We ran HSE06 on the (Ta_{Hf} + H_{i}) complex in ordered Hf0.5Zr0.5O2 (space group Pc) (polar orthorhombic phase, Hf and Zr in alternate (001) planes, charge +1, spin 1/2, about C1 symmetry, nucleus: Ta with 7 O at 2.01 to 2.31 Å, part of the defect and with the most spin) (remark: transition-metal guests' couplings missed their lab check; this charge is never the stable one; much of the isotropic part may be the PAW potential's error; the PAW potential made test molecules' isotropic parts too large; the orbital term is left out, and may be large; the isotropic part lacks core polarization; in a test radical the isotropic part was over 25% off the all-electron value) and found that its smallest-magnitude principal value of the ¹⁸¹Ta hyperfine coupling tensor is -362 MHz, its ¹⁸¹Ta hyperfine matrix eigenvalue with the middle absolute value is -379 MHz and its ¹⁸¹Ta hyperfine tensor principal value of largest magnitude is -589 MHz.